Computed values

With rev-vdW-DF2, we obtain for CHCCCH2CHC adsorbed on the Rh(211) surface a shortest interfacial C–Rh bond, adsorbate C to surface Rh of 1.92 Å and a d_max(C-C) within the adsorbate of 1.51 Å.
Calculations on adsorbed CH3CCC(CH3)O on Al/Rh-terminated RhAl(110) with rev-vdW-DF2 yield a shortest interfacial C–Rh bond, adsorbate C to surface Rh of 2.08 Å, a shortest interfacial C–Al bond, adsorbate C to surface Al of 2.15 Å, a shortest interfacial O–Al bond, adsorbate O to surface Al of 1.88 Å, a d_max(C-C) within the adsorbate of 1.51 Å and an intramolecular C–O bond length of the adsorbed species of 1.30 Å.